First-principles data

Crystal, System, Method, Remark, Core-level Ru 3d5/2 binding-energy shift (relative to the substrate's own line) [eV]
clean RuAl(110) surface, "surface Ru atom (bonded to 6 Al and 4 Ru, and to Ti and I of the adsorbate; 0.2 Å above the adsorbate-free surface's top heavy atom) beside intact adsorbed TiI4, adsorption density 1.00 nm⁻²", RPBE ΔSCF on r²SCAN+rVV10 geometries, "its lab check passed, but had no case like this; partly dissociated, with a bond stretched by over 18%; at best metastable, as a reacted form is lower", 0.33